- WMo3S8 (P-6m2), -0.75% uniaxial strain along [11-20]: GFN1-xTB (tight binding) directionally averaged hole effective mass (harmonic mean) 1.009 m0